formula; functional; total-energy difference E − E_Pca21 [meV per atom]
baddeleyite-type hafnium oxide; MACE-MPA-0 (machine-learned potential); -24.62